Simulation summary

formula	symmetry	system	functional	remark	result
Fe7Co	R-3m	neutral Fe vacancy (site 4 of 4), 32-atom cell	GAM	-	average DOS within approximately ±0.4 eV of the Fermi level 0.732 states/eV per atom; spin polarization around the Fermi energy -65.33 %; net spin magnetization integrated over the cell 80.47 Bohr magnetons; maximum local spin moment 2.865 Bohr magnetons
Ba3RuN3	P63/m	neutral N interstitial, 28-atom cell	r²SCAN	-	average DOS within approximately ±0.4 eV of the Fermi level 0.631 states/eV per atom
yttrium tetraboride (YB$_{4}$)	P4/mbm	$\mathrm{Al_{B}}$ (site 1 of 3), on 1 of 32 sublattice sites	DFT-LDA	-	average DOS within approximately ±0.4 eV of the Fermi level 0.129 states/eV per atom
Ir$_{9}$Sc$_{2}$Zr	P4/mmm	$\mathrm{Ir_{Sc}}^{0}$, supercell of 24 atoms	HSEsol	-	average DOS within approximately ±0.4 eV of the Fermi level 0.520 states/eV per atom
L10 AuCu	P4/mmm	-	vdW-DF3-opt1	-	average DOS within approximately ±0.4 eV of the Fermi level 0.295 states/eV per atom
Al$_{5}$RuTi	P4/mmm	$\mathrm{Au_{Ru}}$, on 1 of 4 sublattice sites	WC	-	average DOS within approximately ±0.4 eV of the Fermi level 0.438 states/eV per atom
Pd$_{12}$Sn$_{3}$Ta	P4/mmm	$\mathrm{Al_{Sn}}$ (site 2 of 2), on 1 of 6 sublattice sites	r2SCAN+SOC	-	average DOS within approximately ±0.4 eV of the Fermi level 0.227 states/eV per atom
BaLaFeNbO6	I-4	S substituting for O (6-fold site), 1 in 24	r²SCAN	doubtful: the cells may be in different spin or electronic states, so their differences needn't come from the stated change	average DOS within approximately ±0.4 eV of the Fermi level 0.109 states/eV per atom; maximum local spin moment 3.590 Bohr magnetons
Ru2IrNiAl4	R-3m	-	GGA-PBEsol	-	average DOS within approximately ±0.4 eV of the Fermi level 0.205 states/eV per atom
Ir$_{2}$Yb	Fd$\bar{3}$m	$\mathrm{Sc_{Yb}}$, on 1 of 8 sublattice sites	GGA-PBEsol	-	average DOS within approximately ±0.4 eV of the Fermi level 0.773 states/eV per atom
Fe$_{4}$Ni$_{7}$Pt$_{3}$	P4/mmm	$\mathrm{Co_{Fe}}$ (site 2 of 2), dopant: Co, 12.5%	GGA-PBEsol	-	average DOS within approximately ±0.4 eV of the Fermi level 1.151 states/eV per atom; spin polarization around the Fermi energy -44.57 %; net spin magnetization integrated over the cell 31.71 Bohr magnetons; maximum local spin moment 2.796 Bohr magnetons
La$_{3}$Pd	Cmcm	(110)-oriented surface, 11.0 Å thick layer	optB86b-vdW	-	average DOS within approximately ±0.4 eV of the Fermi level 1.423 states/eV per atom